crystal; space group; case; theory; remark; result
(001)-oriented orthorhombic Au2GeSb surface; Pmmn, orthorhombic; slab thickness = 14.8 Å; rev-vdW-DF2; doubtful: it includes the strain energy of another functional's geometry; surface formation energy 0.53 J m⁻²
rhombohedral Sn2CdPb2S5; R-3m, rhombohedral; -; r2SCAN; -; formation energy from the elements -0.57 eV atom⁻¹
rhombohedral ZrLa6O12; R-3, rhombohedral; Zr_La (q = 0), calculated in a cell of 38 atoms; LDA; -; DOS within ~0.4 eV of EF 0.925 states/eV per atom
cubic WV2; Fd-3m, cubic; Mn_V, 1-in-16 replacement; r2SCAN; -; "lattice parameter a 6.942 Å; average distance from the dopant site to its 6 nearest neighbors 2.407 Å; relative change in mean atomic volume -0.849 %"
Pd2TlSe3; P-3m1; Cu substituting for Pd (6-fold site), 1 in 12; r2SCAN; doubtful; calculated occupied-unoccupied gap 0.000 eV
Be2Ru; P63/mmc; -; r²SCAN+SOC; -; DOS within ~0.4 eV of EF 0.603 states/eV per atom
monoclinic HgPdTl2Cl6; C2/m, monoclinic; -; HSE12s; -; "calculated widest gap in the density of states around EF 2.998 eV; calculated occupied-unoccupied gap 2.998 eV"
orthorhombic In3Pd13; Amm2, orthorhombic; Cd_In (next to 1 In and 11 Pd), 1-in-6 replacement; BEEF-vdW; doubtful: it includes the strain energy of another functional's geometry; ΔE_sub 0.66 eV
tetragonal Rh2Ti2Y; I4/mmm, tetragonal; -; PET-OMAD-S (machine-learned potential); -; formation energy from the elements -0.66 eV atom⁻¹
tetragonal Sn2ZnPt9; P4/mmm, tetragonal; Sb_Sn, 1-in-8 replacement; r2SCAN; -; ΔE_sub 0.60 eV
(110)-oriented monoclinic Cu3SrGe2 surface; C2/m, monoclinic; slab thickness = 11.6 Å; PBEsol; -; work function 3.48 eV
monoclinic Au2AgCuO4; P21/m, monoclinic; -; PBEsol+DMFT; -; "largest long-lived d-shell local moment in the paramagnetic state 0.007 μB; largest instantaneous d-shell moment m_inst 0.306 μB; ratio of the quasiparticle effective mass to the band mass 1.000"
orthorhombic ZnCd3Se3Te; Pmm2, orthorhombic; V_Zn (q = 0), 32-atom host supercell, chemical potentials taken from the elemental phases; MACE-MPA-0 (machine-learned potential); -; E_form 1.63 eV
(100)-oriented α-magnesium sesquicarbide surface; -; slab thickness = 7.9 Å; PBEsol; -; calculated minimum direct band gap 0.914 eV
cubic hafnium pyrovanadate; Pa-3, cubic; Re_V, 1-in-8 replacement; PBEsol; doubtful: the moment doesn't fit the electron count, so bands are partly filled on this k-mesh; "calculated widest gap in the density of states around EF 2.289 eV; calculated occupied-unoccupied gap 0.000 eV"
orthorhombic Rh2Ru4NbTa; Pmm2, orthorhombic; Au_Ru (site 4 of 4), 1-in-16 replacement; HSE06; -; DOS within ~0.4 eV of EF 0.636 states/eV per atom
monoclinic In2Ag9Sr3; C2/m, monoclinic; Al_In, 1-in-4 replacement; PBEsol; -; ΔE_sub 0.23 eV
Hg2B23P10As10Sb5; P1; close pair; PBEsol; -; defect–defect interaction energy (negative if attractive) -1.746 eV
tetragonal PtLa4; I4/m, tetragonal; H_i (q = 0), calculated in a cell of 25 atoms; r2SCAN; -; DOS within ~0.4 eV of EF 1.179 states/eV per atom
rhombohedral Ga6PdPtBa2; R-3m, rhombohedral; Hg_Ga, 1-in-18 replacement; vdW-DF2; -; DOS within ~0.4 eV of EF 0.364 states/eV per atom
triclinic MnAs2F12; P-1, triclinic; -; r2SCAN; doubtful; reciprocal of the direction-averaged inverse hole effective mass 6.583 mₑ
Ta3TiC3Si; Cm; -; r2SCAN; -; "DOS within ~0.2 eV of EF 0.297 states/eV per atom; Voigt–Reuss–Hill shear modulus 97.60 GPa; E_Hill 237.6 GPa; νH 0.217; longitudinal wave speed cL in a polycrystal 5.206 km s⁻¹; transverse acoustic velocity vT in polycrystalline form 3.129 km s⁻¹"
MgZrIrAl; F-43m; -; PBEsol; without LO-TO splitting; highest Γ-point phonon frequency 337 cm^-1
RbKCl2; Fm-3m; (110) surface, 8.1 Å film; OFR2; -; ionization energy 5.38 eV
(001)-oriented orthorhombic PdSr2Ba surface; Cmcm, orthorhombic; slab thickness = 20.7 Å; r²SCAN+SOC; -; DOS within ~0.2 eV of EF 0.702 states/eV per atom
orthorhombic SnPb3SSe3; Pmm2, orthorhombic; V_Se (q = 0) (site 3 of 3), calculated in a cell of 32 atoms; r2SCAN; -; "average outward breathing displacement of the defect's nearest neighbours -0.136 Å; greatest distance moved by any host atom 0.554 Å"
(010)-oriented orthorhombic ordered PbSe0.6Te0.4 surface; Immm, orthorhombic; slab thickness = 12.5 Å; r²SCAN+rVV10+SOC; doubtful: it includes the strain energy of another functional's geometry; surface formation energy 0.28 J m⁻²
monoclinic NbHf4S10; C2/m, monoclinic; two-dimensional structure, 2L; r²SCAN+D3(BJ); -; work function 5.48 eV
WSnS2Se2; P-6m2; Pb substituting for Sn, 1 in 4; LDA; doubtful: it includes the strain energy of another functional's geometry; ΔE_sub 0.05 eV
monoclinic U2CaSrO8; P2/m, monoclinic; -; r2SCAN; -; "maximum zone-centre vibrational frequency of the computational cell 686.4 cm^-1; energy of mixing ΔE_mix (reference states: SrUO4 and CaUO4, both in space group R-3m) 6.421 meV atom⁻¹"
(100)-oriented tetragonal In3Pd2 surface; P4/mbm, tetragonal; slab thickness = 7.3 Å; PBEsol; -; DOS within ~0.2 eV of EF 0.508 states/eV per atom
monoclinic AlGaSc2N4; Pm, monoclinic; Al_i (q = 0), 32-atom host supercell, chemical potentials taken from the elemental phases; PBEsol; -; E_form 3.47 eV